First-principles data

Compound; Space group; Case; Method; Result
Sc₄PAsBiSb; Imma, #74; -; PET-OMat-S (machine-learned potential); formation energy -1.06 eV/atom
(0001)-oriented Fe₄CoAl₂ surface; R-3m, #166; 17.3 Å thick film; DFT-PBEsol; work function 4.43 eV
PbAl₂ZrO₆; R3, #146; neutral Zr on the Pb site (Zr(Pb)), relative to the pure elements, supercell of 70 atoms; DFT-r2SCAN; formation energy -1.43 eV
ordered In₀.₈₇₅Ga₀.₁₂₅As₀.₇₅Sb₀.₂₅; Pm, #6; neutral Sb vacancy defect (Vac(Sb)) (next to 4 In), relative to the pure elements, supercell of 32 atoms; MACE-MPA-0+D3(BJ) (machine-learned potential); formation energy 1.21 eV